Simulation summary

1. PdIn (C2/m), (100) surface, 17.7 Å film: PBEsol γ_surf 1.5 J m⁻²
2. orthorhombic Ga₅Al₃AsSb₇ (Pmm2), neutral Ga_Al center (site 2 of 3), 32-atom host supercell: PBE0 theoretical width of the largest electronic gap close to EF 1.532 eV, theoretical electronic gap between occupied and empty levels 1.532 eV
3. trigonal Li₂ThBr₆ (P3̄1m), 2D sheet, 2-layer: r2SCAN+D3(BJ) electron affinity (EA) 3.3 eV
4. trigonal Ga₃AlPSb₃ (P3m1), (112̄0) surface plane, thickness t = 4.2 Å: HISS+SOC theoretical minimum vertical band gap 2.226 eV
5. orthorhombic BaCa₂Au₂ (Cmc2₁), neutral Ca_Ba center, 30-atom supercell, referenced to the pure elements: BEEF-vdW (remark: doubtful: it includes the strain energy of another functional's geometry) energy of formation 0.1 eV
6. rhombohedral In₄NAs₂Sb (R3m), neutral Sb_In center (next to 1 As and 3 N), 32-atom supercell, referenced to the pure elements: MACE-MPA-0 (machine-learned potential) energy of formation 0.6 eV
7. tetragonal Ru₅Sn₇ (I4mm), Bi_Sn center (site 3 of 3), with 14.3% bismuth: LAK (remark: doubtful: the average over energy may be far from the value at the Fermi level itself, and can even change the other way) average DOS within approximately ±0.4 eV of the Fermi level 0.619 states/eV per atom
8. monoclinic MgZnSn₃O₈ (Cm), neutral Snᵢ center, 26-atom supercell, referenced to the pure elements: r2SCAN+rVV10 (remark: doubtful: it includes the strain energy of another functional's geometry) energy of formation 3.8 eV
9. rock-salt InSe (Fm-3m), (001) surface, 17.4 Å film: r2SCAN+SOC γ_surf 0.2 J m⁻²
10. monoclinic PdAg₂F₅ (C2/c): SevenNet-l3i5+D3(BJ) (machine-learned potential) ΔHf -1.2 eV per atom
11. cubic Ba₂MgH₆ (Fm3̄m), (111) surface plane, thickness t = 4.6 Å: HSE06 γ_surf 0.3 J m⁻²
12. tetragonal Nb₅W₃ (P4/mmm), neutral V_W center (site 1 of 2), 32-atom host supercell: HSE06 average DOS within approximately ±0.4 eV of the Fermi level 0.754 states/eV per atom
13. Bi3Sb3Te8 (C2/m): r2SCAN ΔHf -0.1 eV per atom
14. tetragonal Ti₄Nb₄Rh (I4/mmm), neutral V_Ti center, 27-atom host supercell: r2SCAN mean outward displacement of first-shell atoms from the defect site -0.031 Å, greatest distance moved by any host atom 0.248 Å
15. monoclinic HfZr₂TiN₄ (C2/m): AM05 (remark: doubtful: it includes the strain energy of another functional's geometry) ΔHf -2.0 eV per atom
16. tetragonal Hf₂MoPd (P4/mmm): PBEsol average volume per atom 18 Å³/atom